Calculated properties

compound, space group, system, theory, remark, result
Ga_Si near the interface of the Si3N4-capped polar faces of Al0.25Ga0.75N, -, "5.6 Å into the amorphous Si3N4 from interface 1, the metal face, (0001), of Al0.25Ga0.75N against Si3N4, at a site bonded to 4 N, Fermi level at the VBM of Al0.25Ga0.75N, against α-Ga and Si", hybrid DFT (HSE06), one site in one model; a hybrid's energy for a metal is a doubtful reference; not checked against measurements, "formation energy, charge state 0 1.86 eV; formation energy, charge state -1 3.49 eV"
rupture of the Sc–O linkage of Sc(OH)2(H2O)–OSi(OH)3 (a molecular model of scandium silicate) on reaction with HF in water, -, "3 additional explicit water molecules, 1 M etchant, pathway in which the metal first binds the incoming group", ωB97M-V/C-PCM//B3LYP-D4, "this method missed its lab check; the change with temperature is unreliable; the metal has fewer neighbors than in many solids, so may react far more easily than its film; the metal may hold too few waters; ωB97M-V's barriers on metals are below measured ones; forms with a further bridge, which can be much lower, were left out", base-10 logarithm of the per-bond Eyring rate in s⁻¹ at 80 °C and an etchant concentration of 1 mol L⁻¹ 4.5
O interstitial near the interfaces of HfO2 on SiO2 on Si(001), -, "0.1 Å into the amorphous SiO2 from interface 2, the first interface of SiO2 with HfO2, bonded to 1 Hf + 1 O + 1 Si at charge 0, bonded to 1 Hf + 1 Si at charge -2, Fermi level at the VBM of Si, against O2 molecules", DFT (r2SCAN), one site in one model; its depth differs with its charge; not checked against measurements, "formation energy, charge state -1 0.06 eV"
α-Al2O3, -, "substitutional platinum on the aluminum site, charge -1, spin 1, about C3 symmetry, nucleus: Al with 6 O at 1.81 to 1.99 Å, 3.59 Å from the atom with the most spin, mean of 3 alike", hybrid DFT (HSE06), -, ²⁷Al quadrupolar coupling constant -4.52 MHz; EFG asymmetry parameter η 0.55; atomic spin population (Voronoi partitioning) 0.002 electrons; spin-up minus spin-down p occupation in the atom's PAW sphere 0.001 electrons; d-orbital spin population in the atom's PAW sphere 0.001 electrons
bare Pt(111), -, "Cl atom (bonded to 3 Pt of the surface) of the adsorbed product of the step SiCl4 → SiCl3* + Cl*, coverage 0.94 per nm²", r²SCAN+rVV10, the program warned about the relaxation's electronic state; the product may have lower forms, distance from Cl to the nearest surface Pt atom 2.46 Å; Cl-Pt bond length to surface (max) 2.47 Å; perpendicular height above the outermost heavy atom of the adsorbate-free substrate 1.8 Å
non-crystalline In-Ga oxide of metal composition In:Ga = 3:1, -, "In atom (bonded to 6 O; to 7 O without the defect; 2.53 Å from the defect) at an O vacancy (charge 0; the missing O was bonded to 2 In and 2 Ga; nearest metals Ga at 1.5 Å, Ga at 1.7 Å, In at 2.5 Å, In at 2.7 Å and In at 3.6 Å)", HSE06 on r²SCAN geometries, "such values missed their lab check, which had only other elements; a learned potential made the glass", C_Q (e²qQ/h) of ¹¹⁵In 234 MHz
silicon atom replacing selenium in a free-standing GaSe monolayer, -, -, hybrid DFT (HSE06), such values missed their lab check, (0/−1) defect level above the top of the valence band 2.04 eV; (0/−1) defect level below the bottom of the conduction band 0.81 eV; (0/-1) charge transition level relative to the vacuum level -4.27 eV; (−1/−2) defect level above the top of the valence band 2.91 eV; (−1/−2) defect level below the bottom of the conduction band -0.06 eV; (-1/-2) charge transition level relative to the vacuum level -3.40 eV
gas-phase dissociative ionization e⁻ + P(NEtMe)2(OH) → P(NEtMe)(OH)⁺ + NEtMe + 2 e⁻, -, -, r²SCAN-D4//ωB97X-D3(BJ), not checked against measurements, 0 K thermochemical threshold energy 8.62 eV
amorphous Hf0.5Zr0.5O2/amorphous SiO2 heterostructure, -, Si atom (bonded to 4 O at 1.59 to 1.71 Å; 2.1 Å from the defect's centre; 1.7 Å into the amorphous SiO2 from the interface) at an O vacancy (charge +2; 0.3 Å into the amorphous Hf0.5Zr0.5O2 from the interface) in a stack, HSE06 ΔSCF, atoms' shifts narrowly missed their lab check; one small model of the interface; includes a wider rearrangement of the stack; atoms move off their sites; the frozen core made Si's shifts 12% too large in test molecules, defect-induced shift in the Si 2p binding energy of the same atom 1.87 eV
gas-phase dissociative ionization e⁻ + MgCp2(NH3) → MgCp(NH3) + Cp⁺ + 2 e⁻, -, -, r²SCAN-D4//ωB97X-D3(BJ), not checked against measurements, 0 K thermochemical threshold energy 11.43 eV
step Ru(acac)2(CO)2* → Ru(acac)(CO)2* + acac* on an Ru(0001) slab carrying 5.0 preadsorbed H per nm², -, "1.59 nm² cell, acac: acetylacetonate", harmonic transition-state theory on RPBE//rev-vdW-DF2, "the search may have missed a lower arrangement of the layer; DFT didn't follow the whole path; may be too fast, as any rise to the separated fragments isn't counted; the reactant is unbound in this method, so this means little", log10 of the forward rate constant in s⁻¹ at 200 °C 4.3; log10 of the forward rate constant in s⁻¹ at 300 °C 5.9; log10 of the forward rate constant in s⁻¹ at 400 °C 7.0
Co(0001) clean surface, -, "reaction F* + H* → HF (ligand's removal by adsorbed hydrogen; following HF → F* + H*), A = 0.84 nm² per surface cell", r²SCAN+rVV10, -, Bader charge on the reacting F atom in the transition state -0.66 e; Bader charge on the reacting H atom in the transition state 0.08 e
zinc-blende SiGe, -, "substitutional zinc on the silicon site, atomically ordered alloy, net magnetization 1 μB/cell (q = -1), 0 μB/cell (q = -2)", DD-r²SCAN, "from an extrapolated curve; such barriers missed their lab check, and real ones can be far lower", "height of the crossing point above the initial-state minimum in the configuration coordinate diagram, hole capture at q = -2 1.31 eV"
Cl on O's site in amorphous In-Ga oxide (In:Ga = 1:1), -, "at an O site originally bonded to Ga at 1.84 Å, Ga at 1.84 Å, In at 2.18 Å", hybrid DFT (HSE06), a learned potential made the glass; not checked against measurements; one site in one model, "Fermi level, counted upwards from the conduction band minimum, at which the ion takes two electrons and parts into a neutral O vacancy and a distant ion (charge +1) 0.85 eV"
4H-SiC, P63mc, "Re on Si's site, 4H polytype, hexagonal (h) Si site, charge +1, 2 unpaired electrons, no free-carrier scattering, 1e20 defects/cm³, averaged over directions", r²SCAN + T-matrix and Boltzmann transport, this method missed its lab check on dopants that give free carriers; the defect's scattering is probably a little low; leaves out scattering by the defect's spin or reorientation, lattice thermal conductivity κL at 200 K 183 W/m-K; lattice thermal conductivity κL at 400 K 109 W/m-K; lattice thermal conductivity κL at 600 K 79.7 W/m-K
AlN(0001) slab with three F adatoms per four first-layer Al atoms, -, "surface Al atom (bonded to 3 N, and to Cl of the adsorbate; 1.7 Å below the adsorbate-free surface's top heavy atom) beside intact adsorbed HCl, adsorbate coverage of 1.00 per nm²", r²SCAN ΔSCF on r²SCAN+rVV10 geometries, "its lab check passed, but had no case like this; the slab has an unscreened polarization field; the slab's own field lowers the top's lines by roughly 0.55 eV against the substrate's; its calibration, in a metal, may not carry over; at best metastable, as a reacted form is lower; a bond of the surface opens", "Al 2p3/2 binding energy (referenced to the vacuum level of the adsorbate-free surface, calibrated to one measured line) 80.48 eV"
solid Mo(C9H14N2)(CO)5 (C9H14N2 has SMILES C=CCN1[C-]=[N+](CC=C)CC1), -, "molecular crystal, space group P21/c, 4 formula units per primitive cell, hypothetical packing copied from the W analogue", rev-vdW-DF2, -, mean Mo-C bond length 2.077 Å; shortest O···H contact between neighbouring molecules 2.47 Å; shortest C···H contact between neighbouring molecules 2.81 Å; shortest O···C contact between neighbouring molecules 3.13 Å
"polar orthorhombic (Pca21) Hf0.5Zr0.5O2 with Sr on 3.12% of the cation sites, compensating vacancies on 1.56% of the O sites and uncompensated vacancies on 3.12% of the O sites", -, "stress-free, one quasi-random Zr16Hf15SrO61 cell, single domain, axis 1 the long one and 3 along the polarization as counted from fluorite", DFT (r2SCAN), not checked against measurements, stiffness tensor element c44 83 GPa; stiffness tensor element c55 76 GPa; stiffness tensor element c66 114 GPa
the aqueous cleavage of the Si-N bond of SiF3-N(CH3)2 (a cluster model of SiCN) by F⁻, -, "3 further explicit waters, etchant at 1 mol/L, associative path", ωB97M-V/SMD//B3LYP-D4, this method missed its lab check, "ΔE(IM3, adduct) relative to separated reactants -172.4 kJ/mol; electronic energy of the fourth saddle point (Si–N dissociation step) relative to the separated-reactant asymptote -120.2 kJ/mol; electronic energy of the post-reaction complex with respect to the separated reactants -168.3 kJ/mol"
"hydroxylated hexagonal La2O3(0001), with 10.0 OH per nm²", -, "surface O atom (bonded to H and 2 La; donating an H bond to S; 0.1 Å below the adsorbate-free surface's top heavy atom; one of 2 alike) beside reacted H2S (split into SH (on La) and H (on O)), coverage 0.83 per nm²", PBEsol ΔSCF on r²SCAN+rVV10 geometries, "its lab check passed, but had no case like this; one of several forms of this termination; the surface is metastable, as it has a lower form; the substrate's O line converged slowly; other products may be lower; a little less sure, as it converged slowly", ΔBE(O 1s) vs. the substrate peak 1.33 eV
gas-phase protolysis Ta((CH3)3CN)(N(CH3)2)3 + CH3OH → Ta((CH3)3CN)(N(CH3)2)2(CH3O) + HN(CH3)2, -, -, ωB97X-D3(BJ), -, activation entropy at 298 K and 1 bar relative to the separated reactants on the singlet surface -179.3 J/(mol K); zero-point energy of the singlet transition state relative to the separated reactants -0.1 kJ/mol
"fluorinated monoclinic HfO2(001), with 7.6 bridging F per nm²", -, "surface F atom (bonded to Hf; 0.9 Å above the adsorbate-free surface's top heavy atom) beside reacted F2 (split into 2 × F (on Hf)), coverage 0.95 per nm²", r²SCAN on r²SCAN+rVV10 geometries, "one of several forms of this termination; the surface is metastable, as it has a lower form; other products may be lower", "ground-state q_Bader(F) -0.66 e; F Bader charge (core-hole state, incl. hole charge) 0.06 e"
transition state of the gas-phase protolysis Ti(N(CH3)2)2Cl2 + CH3OH → Ti(N(CH3)2)(CH3O)Cl2 + HN(CH3)2, -, on the singlet surface, ωB97X-D3(BJ), -, unsigned imaginary frequency νi 832 1/cm; Hirshfeld group charge Q of the atoms originating from the first reactant -0.02 e
wurtzite GaN with Be on 25% of the cation sites and Sn on 25% of the cation sites, -, "stress-free, one quasi-random Ga24Be12Sn12N48 cell, uniform polarization reversal through the layered hexagonal structure", HSE06 on r²SCAN+rVV10 geometries, -, calculated VBM–CBM gap (at the transition state) 1.32 eV